Computed values

| crystal | space group | system | measured | functional | result |
|---|---|---|---|---|---|
| gallium monophosphide | P6_3mc | on the lattice of InP | unstrained GaP (F-43m): Poisson's ratio = 0.31 (single crystal), longitudinal speed of sound = 6.33 km/s, transverse speed of sound = 3.75 km/s, Debye temperature = 446 K (300 K) | PET-OMAD-S (machine-learned potential) | elastic stiffness constant C44 31.49 GPa; VRH Poisson's ratio 0.011; speed of sound (longitudinal, polycrystalline) 4.540 km s⁻¹; transverse sound velocity vt of the polycrystalline aggregate 3.192 km s⁻¹; Debye temperature from elastic constants 350.8 K |
| gallium aluminum arsenide (GaAlAs2) | P3m1 | - | - | GFN1-xTB (tight binding) | elastic stiffness constant C44 24.15 GPa; VRH Poisson's ratio 0.292; HV (empirical estimate) 4.460 GPa; speed of sound (longitudinal, polycrystalline) 4.733 km s⁻¹; transverse sound velocity vt of the polycrystalline aggregate 2.566 km s⁻¹; Debye temperature from elastic constants 300.5 K |
| Al2PAs | P-4m2 | - | - | GFN1-xTB (tight binding) | elastic stiffness constant C44 43.79 GPa; VRH Poisson's ratio 0.292; HV (empirical estimate) 5.037 GPa; speed of sound (longitudinal, polycrystalline) 6.059 km s⁻¹; transverse sound velocity vt of the polycrystalline aggregate 3.283 km s⁻¹; Debye temperature from elastic constants 392.6 K |
| scandium yttrium nitride (Sc2YN3) | P-3m1 | - | - | PET-OMat-S (machine-learned potential) | elastic stiffness constant C44 133.2 GPa |